Simulation summary

1. KLiNb2Se6 in R32: MACE-MPA-0 (machine-learned potential) lowest optical phonon at the zone centre (negative if imaginary) -74.31 cm⁻¹